Simulation summary

## OH-terminated α-cristobalite SiO2(101), 4.9 single SiOH/nm², reaction O-H* + SiH3(NSi2H6) → O-SiH3* + disilazane (first ligand exchange), 1.63 nm² surface cell
transition-state theory on ωB97M-V//r2SCAN+rVV10 with a CCSD(T) cluster correction results
remark: r2SCAN+rVV10 missed its lab check on barriers
log10 k (s⁻¹) for barrier crossing from the adsorbed state, 300 °C: 3.7
log10 k (s⁻¹) for barrier crossing from the adsorbed state, 400 °C: 4.8

## hydrogenated amorphous silicon carbide (SiC:H) with 42% H (modelled as Si40C44H60), reaction Si-C + H2 → Si-H + H-C of one molecule with one Si-C bond, at one 1.97 Å bond picked for a low transition state, with the attacked Si bonded to 3 C and 1 Si, and the leaving C to 2 H and 2 Si at angles of 103°, 110° and 130° to the bond
r2SCAN on r2SCAN+rVV10 geometries results
remark: not checked against measurements; the glass is a bond-switching model
initial-state energy (molecule next to the bond) referenced to the free gas and the bare glass: 0.83 eV

## an isolated pair of neutral O and Cl atoms, lowest electronic state found, spin-unrestricted
scalar-relativistic r2SCAN results
number of excess majority-spin electrons at a distance of 0.1 Å: 1
number of excess majority-spin electrons at a distance of 0.125 Å: 1
number of excess majority-spin electrons at a distance of 0.15 Å: 1
number of excess majority-spin electrons at a distance of 0.2 Å: 1
number of excess majority-spin electrons at a distance of 0.25 Å: 1
number of excess majority-spin electrons at a distance of 0.3 Å: 1

## bare Mo(110) surface, surface Mo atom (bonded to 10 Mo, and to B of the adsorbate; level with the adsorbate-free surface's top heavy atom; one of 2 alike) beside reacted BCl3 (split into BCl (on Mo) and 2 × Cl (on Mo)), coverage = 0.89/nm2
r2SCAN+rVV10 results
remark: other products may be lower
shortest Mo–Mo bond: 2.63 Å
maximum Mo–Mo bond length: 3.24 Å
d(Mo–B_ads): 2.19 Å

## amorphous In-Ga-Zn oxide (In:Ga:Zn = 2:1:1), In atom (bonded to 6 O; 3.56 Å from the defect) at an O vacancy holding one H (charge -1; as H on metal; the missing O was bonded to 3 In and 1 Zn; nearest metals Zn at 1.8 Å, In at 2.2 Å, In at 2.7 Å, In at 2.8 Å and In at 3.4 Å)
r²SCAN results
remark: not checked against measurements; a learned potential made the glass; it may ionize in a larger cell; metals trap two of the electrons, and in HSE06 such forms are almost never as stable as charge +1; without the cell's charged background, about 0.2 eV higher per unit of positive charge; with the core hole its sign may differ
In 1s binding energy shift in the initial-state approximation, relative to the In mean in the pristine film: -0.48 eV
ΔEB(In 1s, initial state) with respect to the same site in the defect-free cell: -0.04 eV

## amorphous Si3N4 surface with 4.3 NH2 nm⁻² and 4.3 NH nm⁻², reaction HfI4 → HfI3* + I*, surface cell area 1.16 nm², p = 10 Pa
transition-state theory on optB88-vdW//r2SCAN+rVV10 results
remark: r2SCAN+rVV10 missed its lab check on sticking probabilities; includes a surface proton's move; its edge-sharing tetrahedra may be unusually reactive; one patch of a glass that a learned potential made; the product can fall back, so it assumes a further step that takes 1 s; the saddle may be that of another motion; the slab has a lower form; with estimated vibrations
log₁₀ of the net reaction rate per surface site (s⁻¹) at 150 °C, side reactions ignored: -7.8
log₁₀ of the net reaction rate per surface site (s⁻¹) at 250 °C, side reactions ignored: -4.1
log₁₀ of the net reaction rate per surface site (s⁻¹) at 350 °C, side reactions ignored: -1.9
log₁₀ of the net reaction rate per surface site (s⁻¹) at 450 °C, side reactions ignored: -1.7

## rupture of the Si–N linkage of Si(NH2)F2–NH2 (a molecular model of silicon nitride) by HF and H3O⁺ acting together in water, associative route in 1 M pre-associated etchant with 3 extra explicit solvent waters, an alternative to the lowest-lying route located
ωB97M-V/SMD//B3LYP-D4 results
remark: this method missed its lab check; rough, as a constrained structure stands in for a saddle; ωB97M-V's Si-N barriers are far below those from measured etch rates
Gibbs energy of activation at 25 °C taken as the largest increase from the reactants or any preceding minimum: 76.2 kJ mol⁻¹

## gas-phase dissociative ionization e⁻ + InMe2Et → InMe2 + C2H5⁺ + 2 e⁻
ωB97M-V//ωB97X-D3(BJ) results
remark: not checked against measurements
0 K thermochemical threshold energy: 10.48 eV